Calculated properties

Formula	System	Method	Remark	Result
pristine Ru(0001)	surface Ru atom (bonded to 9 Ru, and to F of the adsorbate; level with the adsorbate-free surface's top heavy atom; one of 2 alike) beside intact adsorbed SF4, adsorbed at a surface density of 0.99 × 10¹⁴ per cm²	r2SCAN ΔSCF on r2SCAN+rVV10 geometries	its lab check passed, but had no case like this; at best metastable, as a reacted form is lower	Ru 3d5/2 core-level binding energy (CLBE, Fermi-level reference, aligned to one measured peak) 279.79 eV; ΔBE(Ru 3d5/2) vs. the substrate peak -0.20 eV; initial-state Ru 3d5/2 chemical shift referenced to the substrate signal -0.14 eV; core-hole screening contribution to the Ru 3d5/2 BE shift relative to the substrate signal -0.06 eV
clean RuAl(110)	surface Ru atom (bonded to 6 Al and 4 Ru, and to 2 C of the adsorbate; 0.2 Å above the adsorbate-free surface's top heavy atom; one of 2 alike) beside reacted Cr(CO)6 (split into C5CrO5 (on Al and Ru) and CO (on Al and Ru)), adsorbed at a surface density of 1.00 × 10¹⁴ per cm²	r2SCAN ΔSCF on r2SCAN+rVV10 geometries	its lab check passed, but had no case like this; its calibration, in a metal, may not carry over; other products may be lower	Ru 3d5/2 core-level binding energy (CLBE, Fermi-level reference, aligned to one measured peak) 279.17 eV
pristine Rh(111)	Ru atom (in C5H5Ru; bonded to 5 C, and to 3 Rh of the surface) of the adsorbed product of the step RuCp2 → Ru(C5H5)* + C5H5*, adsorbed at a surface density of 1.01 × 10¹⁴ per cm²	RPBE ΔSCF on r2SCAN+rVV10 geometries	its lab check passed, but had no case like this; its calibration, in a metal, may not carry over; the product may have lower forms; less sure for a transition metal in a compound	Ru 3d5/2 core-level binding energy (CLBE, Fermi-level reference, aligned to one measured peak) 279.66 eV
pristine W(110)	Ru atom (bonded to 7 C, and to W of the surface) of intact adsorbed tricarbonyl(2,3-dimethylbutadiene)ruthenium, adsorbed at a surface density of 0.88 × 10¹⁴ per cm²	PBEsol ΔSCF on r2SCAN+rVV10 geometries	its lab check passed, but had no case like this; its calibration, in a metal, may not carry over; at best metastable, as a reacted form is lower; less sure for a transition metal in a compound	Ru 3d5/2 core-level binding energy (CLBE, Fermi-level reference, aligned to one measured peak) 280.65 eV
clean TiN(100)	Ru atom (bonded to 4 O, and to N of the surface) of intact adsorbed RuO4, adsorbed at a surface density of 0.86 × 10¹⁴ per cm²	PBEsol ΔSCF on r2SCAN+rVV10 geometries	its lab check passed, but had no case like this; partly dissociated, with a bond stretched by over 18%; its calibration, in a metal, may not carry over; less sure for a transition metal in a compound	Ru 3d5/2 core-level binding energy (CLBE, Fermi-level reference, aligned to one measured peak) 280.39 eV